- BaWSe3 [Pm-3m]: PET-OMat-S (machine-learned potential) softest optical mode frequency at q = 0 (negative if unstable) -34.32 cm-1